With PET-MAD, by classical dynamics, we obtain for CaThF6 [Cmmm] (element: F, temperature: 800, vacancies: 2) a log₁₀ of the fluorine self-diffusion coefficient (or its upper limit) from molecular dynamics with a universal machine-learning potential at 800 K with 2% of F sites vacant of -5.91 cm²/s and a log σ_ion (or upper bound) for F from uMLIP MD at T = 800 K and 2% F-site vacancy concentration of -0.67 S/cm.